DFT results

r²SCAN run on H interstitial in 2:3:1 (In:Ga:Zn) amorphous In-Ga-Zn oxide, q = +1, H attached to an O that binds Ga at 2.19 Å, In at 2.30 Å and In at 2.33 Å, with the second-nearest O 1.94 Å from H (remark: a learned potential made the glass; this method's wavenumbers just missed their lab check) finished: harmonic O–H stretch wavenumber = 3388 cm-1, O–H distance = 0.984 angstrom, H Bader charge = 0.60 e
HSE06 ΔSCF run on SiO2 on Si0.5Ge0.5(001) pseudomorphic to Si, O atom (bonded to 2 Si at 1.63 to 1.66 Å with an angle of 130°; 3.4 Å from the defect's centre; 0.8 Å into the amorphous SiO2 from the interface) at a Si dangling bond (backed by two Si and one Ge) (charge 0; spin moment 1 μB; 0.8 Å into the Si0.5Ge0.5 from the interface) in a stack (remark: atoms' shifts narrowly missed their lab check; one small model of the interface; the alloy is an ordered stand-in; the mean of any spin-split line) finished: O 1s BE shift (reference: mean peak position inside the amorphous SiO2, defect absent) = -1.14 eV
optB88-vdW//rev-vdW-DF2 run on the reaction AlH2I* → AlH2* + I* on Al/Ni-terminated NiAl(110) (remark: the same calculation in rev-vdW-DF2 missed its lab check) finished: activation energy from the adsorbed reactant = 0.08 eV, apparent activation barrier, referenced to the gas-phase reactant = -1.92 eV
HSE06 on r2SCAN geometries run on amorphous Ga-Zn-O with Ga:Zn = 2:1, Zn atom (bonded to 4 O; 3.36 Å from the defect) at interstitial H (charge +1; as a hydroxyl; nearest metals Zn at 2.3 Å, Ga at 2.4 Å, Zn at 2.6 Å, Zn at 2.8 Å and Ga at 3.1 Å) (remark: such values missed their lab check; a learned potential made the glass) finished: ⁶⁷Zn C_Q = -23.6 MHz
r2SCAN+rVV10 run on clean m-ZrO2(-111), top Zr atom (originally bonded to 6 O) carrying 2 acac (the surface has 2 H on its O atoms), surface area of 1.33 nm² per cell (remark: a state may be metastable; crowded by its periodic images) finished: q_Bader(Zr) = 2.72 e, total Bader charge on the ligands = -1.43 e, outward shift of the Zr atom = 0.06 angstrom, shortest Zr-surface bond distance, d_min = 2.06 angstrom, number of bonds anchoring the zirconium atom to the surface that remain = 5
TASK run on interface-adjacent O vacancy in the SiO2/4H-SiC(11-20) heterostructure, site in the amorphous SiO2 film, 3.0 Å off interface 2, CN = 2 (Si) (remark: one site in one model; the same calculation in HSE06 missed its lab check) finished: Hubbard U of the defect level, U_eff, with q = +1 as the middle charge state = -0.98 eV
RPBE + harmonic transition-state theory on rescaled rev-vdW-DF2 geometries and vibrations run on diffusion of subsurface H toward the Si-terminated CoSi2(111) surface, the most weakly bound atom of an adsorbed layer of 10.1 H atoms/nm² (5 per cell), with the others left on the surface, from its most stable site up to 2.58 Å deep to that on the surface, no tunneling (remark: not checked against measurements; the thin clean slab is slightly more stable with its upper planes slid; rough, as the saddle is mainly a motion of other atoms; the saddle leads to a state with another adatom moved) finished: log₁₀ rate constant (s⁻¹) at 200 °C = 8.1, log₁₀ rate constant (s⁻¹) at 300 °C = 9.0, log₁₀ rate constant (s⁻¹) at 400 °C = 9.6
harmonic transition-state theory on r2SCAN+rVV10//rev-vdW-DF2 run on cyclo[CH(SiI3)CHCHCHCH]* -> cyclo[CH(SiI2)CHCHCHCH]* + I* on Si-terminated TaSi2(10-12) (remark: the same calculation in rev-vdW-DF2 missed its lab check on barriers) finished: base-10 logarithm of the forward reaction rate constant in s⁻¹ at 200 °C = 1.4, base-10 logarithm of the forward reaction rate constant in s⁻¹ at 300 °C = 3.4, base-10 logarithm of the forward reaction rate constant in s⁻¹ at 400 °C = 4.8, log10 of the reactive sticking coefficient at 300 °C = -2.6
r2SCAN on HSE06 geometries run on Si, Re on a lattice site (ReSi), charge +1, spin 1, about Td symmetry, nucleus: Si with 3 Si at 2.37 Å and 1 Re at 2.41 Å, 2.41 Å from the atom with the most spin, mean of 4 alike finished: net spin within the atom's Voronoi cell = 0.002 electrons
r²SCAN run on C segregant at the Σ11 (113)[1-10] STGB in fcc Ir, lowest-energy site, one solute atom per 0.86 nm² finished: nearest Ir neighbor distance of the C solute = 1.96 angstrom, Bader charge of the C solute = -0.60 e, carbon solute atomic volume from Voronoi analysis = 9.3 Å^3
HSE06-D3(BJ)//r2SCAN+rVV10 run on HfF4 in amorphous form, reaction Hf* + 4 F* + SiBr4(g) → Hf vacancy + HfF3Br(g) + SiFBr3(g) at a top Hf atom (originally bonded to 6 F), surface area of 1.39 nm² per cell (remark: r2SCAN+rVV10 missed its lab check on which materials etch; one site of one small amorphous model) finished: ΔE_rxn per atom removed (overall reaction) = 2.43 eV
r2SCAN+rVV10 run on O3 on amorphous HfO2 with 6.7 OH/nm², non-dissociative adsorption, θ = 0.84 nm⁻² (remark: the gap nearly closes, so it's sensitive to the cell and method; one small patch, and a learned potential made the glass) finished: distortion energy of the surface on adsorption = 0.67 eV, adsorbate deformation energy = 0.22 eV, interaction energy of the strained adsorbate and surface in the distortion/interaction analysis = -1.80 eV, dispersion component of the adsorption energy from the nonlocal correlation functional = -0.22 eV, ZPE change on adsorption = 0.04 eV, largest harmonic wavenumber of the adsorbed species = 1103 cm-1
CCSD(T)//ωB97X-D3(BJ) run on GeF2 + O⁻ channel of DEA to gaseous GeOF2 (remark: not checked against measurements) finished: E_th (thermochemical, 0 K) = 1.64 eV
ωB97M-V without VV10//ωB97X-D3(BJ) run on gaseous RuF2(CO), name: carbonyldifluororuthenium (remark: not checked against measurements) finished: isotropic static electronic polarizability = 7.13 Å^3
r2SCAN+rVV10//rev-vdW-DF2 run on solid Fe(C4H6)(CO)3 (C4H6 has SMILES C=CC=C), molecular crystal, space group P212121 (remark: the same calculation in rev-vdW-DF2 missed its lab check on differences between like compounds) finished: electronic sublimation energy (no vibrational corrections) = 79.2 kJ/mol, subl. enthalpy (298 K) = 73.7 kJ/mol
LDA run on a (110) superlattice of rutile TiO2 and GeO2, 2 and 1 cation planes in turn, stress-free, space group Cmmm, the ideal rutile cell's axes a ≤ b, single domain at 0 K and fixed strain (remark: the same calculation in r2SCAN+rVV10 missed its lab check; undoped rutile TiO2 comes out much too soft) finished: minimum eigenvalue of the total (electronic + ionic) dielectric tensor = 37.1, intermediate principal value of the static permittivity tensor = 69.5, maximum static dielectric eigenvalue ε_max = 168
ωB97M-V/SMD//B3LYP-D4 run on Si–O bond cleavage in Si(OH)3-OSiH3 (a cluster model of SiO2) by F⁻ in aqueous solution, 1 further explicit water, etchant at 1 mol/L, associative path (remark: this method missed its lab check; with so few waters the separated reactants lie too high, so the etchant seems too reactive) finished: G_rel of the reactant complex (RC) at 25 °C, with the infinitely separated reactants set to zero = -16.9 kJ/mol, Gibbs energy of activation Δ‡G for TS1 measured from the isolated reactants (formation of the Si-F bond, 25 °C) = 3.0 kJ/mol, Gibbs energy of the addition intermediate at 25 °C measured from the isolated reactants = -18.9 kJ/mol, ΔG‡(TS2) with respect to the separated reactants for Si–O bond scission at 25 °C = 20.8 kJ/mol, ΔG_PC relative to isolated reactants (T = 25 °C) = 1.0 kJ/mol
binary-encounter-Bethe (BEB) theory on Hartree-Fock orbitals with an ωB97M-V threshold run on gaseous Zr(CH2tBu)Cl3, name: trichloro(neopentyl)zirconium (remark: not checked against measurements; Hartree-Fock's electronic state may differ from DFT's) finished: total ionization cross section at an incident electron energy of 70 eV = 25.3 Å², total ionization cross section at an incident electron energy of 100 eV = 24.6 Å², total ionization cross section at an incident electron energy of 200 eV = 19.4 Å², total ionization cross section at an incident electron energy of 500 eV = 11.3 Å², total ionization cross section at an incident electron energy of 1000 eV = 6.85 Å²
r²SCAN run on amorphous Ga-Zn-O with Ga:Zn = 5:1, Ga atom (neighbours O at 1.81, 1.81 and 1.86 Å; nearest metal Ga at 2.72 Å; 1.59 Å from the defect) at an O vacancy (charge +1; the missing O was bonded to 3 Ga; nearest metals Ga at 1.6 Å, Ga at 1.7 Å, Ga at 2.6 Å, Ga at 3.3 Å and Ga at 3.4 Å) (remark: not checked against measurements; a learned potential made the glass; the structure isn't a minimum in HSE06; this method's Ga and In couplings were 30 to 70% too small in two measured radicals; the isotropic part lacks core polarization; this form is never the stable one in HSE06) finished: A_iso(⁶⁹Ga) = 696 MHz, principal hyperfine parameter A_ii(⁶⁹Ga), smallest by absolute value = 636 MHz, principal ⁶⁹Ga hyperfine coupling constant of intermediate magnitude = 640 MHz, principal ⁶⁹Ga HFCC (largest in magnitude) = 812 MHz
LDA run on tetragonal P42/nmc HfO2 with In and Nb substituting 12.5% and 12.5% of the cations, respectively, zero external stress, random alloy modelled by one Hf24In4Nb4O64 SQS (remark: not checked against measurements; the tetragonal cell is distorted, and is tetragonal only on average) finished: average ion-clamped dielectric constant ε_∞ = 5.36
LC-ωPBE-D3(BJ)/SMD//B3LYP-D4 run on oxidation of the Si-Si bond in the silicon cluster model SiH2F-SiH3 by H2O2 in aqueous solution, 1 M etchant, +3 explicit H2O, multi-step oxidation (remark: this method missed its lab check) finished: maximum Gibbs energy rise from the reactants or any minimum to a later transition state at 25 °C = 111.6 kJ/mol, log₁₀(k_TST/s⁻¹) per bond (25 °C, [etchant] = 1 M) = -6.8
PBE0-D4//rev-vdW-DF2 run on solid Nb(C8H5F3NO)(OiPr)4 (C8H5F3NO has SMILES [O-]C(=Cc1ccccn1)C(F)(F)F), molecular crystal in the P21/c structure, primitive cell of 4 formula units (remark: the same calculation in rev-vdW-DF2 missed its lab check on differences between like compounds) finished: electronic sublimation energy (no vibrational corrections) = 118.0 kJ/mol, ΔH_subl at 298 K (est., static energy less 2RT) = 113.0 kJ/mol, D4 dispersion correction to the static sublimation energy = 130.0 kJ/mol
r2SCAN+rVV10 on rescaled rev-vdW-DF2 geometries run on C migration (inward) at RuAl(100) (Al termination), carbon at 1.4 atoms per nm², moving from its lowest energy minimum at depths up to 2.15 Å to its lowest at depths of 2.15 to 4.3 Å (remark: not checked against measurements) finished: overall barrier height excluding zero-point energy = 1.51 eV
rev-vdW-DF2 run on CH3C(C)NH(ads) → CH3CNH(ads) + C(ads) on Rh(111) finished: breaking C–C bond length in the transition state = 1.97 angstrom, absolute value of the transition-state imaginary frequency, frozen slab = 375 cm-1, Q_ads^TS (Bader, net) = -0.44 e, zero-point energy correction to the forward activation energy = -0.07 eV